First-principles data

## pristine p(2×2)-reconstructed Si(100) with buckled dimers, reacted SiMe2Cl2 (split into C2H6ClSi (on Si) and Cl (on Si)), θ = 0.85 nm⁻²
r2SCAN on r2SCAN+rVV10 geometries results
remark: other products may be lower
vacuum-level shift upon adsorption (vs. the adsorbate-free surface): -0.32 eV

## (101) surface of α-cristobalite SiO2 with a single-silanol density of 4.9 nm⁻², reacted Ga(NMe2)3 (turned into C6H19GaN3 (with H from the slab, on O)), θ = 0.61 nm⁻²
r2SCAN on r2SCAN+rVV10 geometries results
remark: other products may be lower
vacuum-level shift upon adsorption (vs. the adsorbate-free surface): -0.80 eV

## hydroxylated monoclinic HfO2(-111) surface (2.3 terminal OH/nm², 2.3 bridging OH/nm²), intact adsorbed pyridine, θ = 0.76 nm⁻²
r2SCAN on r2SCAN+rVV10 geometries results
vacuum-level shift upon adsorption (vs. the adsorbate-free surface): -0.95 eV

## bare (0001) surface of α-Al2O3, reacted HCl (split into Cl (on Al) and H (on O)), θ = 0.73 nm⁻²
r2SCAN on r2SCAN+rVV10 geometries results
remark: other products may be lower
vacuum-level shift upon adsorption (vs. the adsorbate-free surface): 0.67 eV

## NH2- and NH-covered beta-phase Si3N4(0001) (6.0 and 6.0 per nm², respectively), adsorbed product of the step N-Si(SiCl3)Cl2* + NH3 → N-Si(SiCl3)Cl(NH2)* + HCl (earlier: Si2Cl6 binds at N-H and loses Cl as HCl; SiCl3 = trichlorosilyl), θ = 0.67 nm⁻²
r2SCAN on r2SCAN+rVV10 geometries results
remark: the product may have lower forms
vacuum-level shift upon adsorption (vs. the adsorbate-free surface): 0.84 eV